First-principles data

tetragonal CdGeS₂ [P4/mmm, #123] by r2SCAN -> single-crystal elastic constant C33 156.6 GPa, single-crystal elastic constant C44 32.45 GPa, Poisson's ratio (Hill) 0.267, longitudinal sound speed in the polycrystalline material 5.045 km/s, polycrystalline transverse sound velocity 2.844 km/s, elastic Debye temperature θ_D 347.1 K
tetragonal Al₃MnNi₂ [P4/mmm, #123] by SevenNet-l3i5 (machine-learned potential) (remark: not the ground state) -> cell volume per atom 12.4 Å³ per atom
CoNiCl6 [P-31m] by MS-PBEl -> electron spin polarization in an energy window around E_F 99.99 %, largest atomic spin magnetic moment 0.965 μB
cubic AlFeHfRh [F4̄3m, #216] by r²SCAN-L -> cell volume per atom 14.4 Å³ per atom
trigonal Mg₄STe₃ [P3m1, #156] by GAM -> cell volume per atom 32.1 Å³ per atom
tetragonal CuPt₈ [I4/mmm, #139] by PET-OMat-S (machine-learned potential) -> cell volume per atom 15.2 Å³ per atom
tetragonal Ag₂PRbS₄ [I4̄2m, #121], fixed KAg₂PS₄ cell by PBEsol -> lowest optical phonon frequency at Γ (imaginary shown as negative) 26.69 cm-1, ⟨ε_∞⟩ 6.360, static refractive index n(0) averaged over directions 2.522
monoclinic Cu₂Ga₄In [C2/m, #12], +3% biaxial strain in (100), no Poisson relaxation by r2SCAN -> ⟨d_NN⟩ 2.570 Å, min. Ga–1NN distance 2.506 Å, longest Ga bond length in the first coordination shell 3.200 Å
rhombohedral F₆RbRe [R3̄m, #166] by SevenNet-l3i5 (machine-learned potential) -> cell volume per atom 18.0 Å³ per atom
hexagonal BMg₂N₃Zn [P6₃/mmc, #194] by PBEsol -> bulk elastic modulus 117 GPa
monoclinic AgBi₂ClS₃ [P2₁/m, #11], biaxial ε_∥ = +1%, (001) plane by PBEsol -> longest Bi bond length in the first coordination shell 3.231 Å, strain along the (001) plane normal -1.142 %
trigonal AlSi₂Y [P3̄m1, #164] by HSE06 -> DOS near E_F (about ±0.2 eV) 0.258 states/eV per atom
trigonal TaV₅ [P3̄m1, #164] by PBEsol -> DOS near E_F (about ±0.2 eV) 1.620 states/eV per atom
cubic F₆HfTi [Fm3̄m, #225] by PBEsol+DMFT -> largest long-lived d-shell local moment in the paramagnetic state 1.971 μB, largest instantaneous d-shell moment m_inst 1.998 μB
hexagonal B₂GeNb₄Se [P6̄m2, #187] by optB86b-vdW -> DOS near E_F (about ±0.2 eV) 0.373 states/eV per atom
tetragonal FeNb₂Ni₉ [P4/mmm, #123] by r2SCAN -> volumetric mass density 9.117 g/cm3, ⟨d_NN⟩ 2.522 Å, a 3.608 Å, c 10.77 Å, average distance from the Nb site to its 12 nearest neighbors 2.563 Å
hexagonal Co₄CuNi [P6̄, #174] by PBEsol -> enthalpy of formation 0.07 eV/atom
Pt5Ni3 [Cmmm] by optB88-vdW -> DOS near E_F (about ±0.2 eV) 1.612 states/eV per atom, electron spin polarization in an energy window around E_F -45.52 %, largest atomic spin magnetic moment 0.671 μB
hexagonal BaKSb [P6̄2m, #189] by AM05 -> bulk elastic modulus 24 GPa
trigonal HfSe₈Sn₂Zr [P3m1, #156] by r²SCAN0 -> computed bandgap 1.97 eV
tetragonal CeCuGe₂Mn [I4̄m2, #119] by r2SCAN (remark: doubtful: the cell isn't fully relaxed) -> net magnetization 0.89 μB/atom
orthorhombic CO₂ [Pbcn, #60], under 3 GPa pressure by DD-r²SCANH -> computed bandgap 11.69 eV
orthorhombic LaY₄ [Cmmm, #65] by PBEsol (remark: without LO-TO splitting) -> highest optical phonon frequency at Γ 166 cm-1
Hg3ZnS4 [Amm2] by r2SCAN -> cell volume per atom 24.4 Å³ per atom
tetragonal La₂MnNi₃Si₄ [P4̄m2, #115], fixed La₂Ni₃MnGe₄ cell by AM05 (remark: doubtful) -> electron spin polarization in an energy window around E_F 15.55 %
trigonal Cu₂LaLuO₄ [P3̄m1, #164] by r2SCAN -> electron effective mass 0.79 m0
orthorhombic CuPdTi₄ [Cmmm, #65] by AM05 -> DOS near E_F (about ±0.2 eV) 0.633 states/eV per atom
Sn3VS3Se5 [P3m1] by rev-vdW-DF2 -> DOS near E_F (about ±0.4 eV) 0.503 states/eV per atom, electron spin polarization in an energy window around E_F 14.09 %, largest atomic spin magnetic moment 1.531 μB
orthorhombic Ga₂MgN₄Sn [Pmm2, #25] by WC -> electron effective mass 0.09 m0
rhombohedral AlO₃Sb [R3m, #160] by RPA@r²SCAN -> enthalpy of formation -2.30 eV/atom
orthorhombic Ga₂O₈SbTa [Cmmm, #65] by PBEsol -> static dielectric constant ε_0 25.4
cubic CGaRh₃ [Pm3̄m, #221] by SOGGA -> Hill shear modulus 91.10 GPa, Young's modulus (Voigt–Reuss–Hill average) 244.5 GPa, single-crystal elastic constant C11 431.2 GPa, single-crystal elastic constant C12 170.7 GPa, single-crystal elastic constant C44 71.49 GPa, Poisson's ratio (Hill) 0.342